Computed values

compound & symmetry & theory & remark & highest Γ-point phonon frequency [cm^-1] \\
\hline
YSc2In2N5 & Imm2 & PBEsol & without LO-TO splitting & 594 \\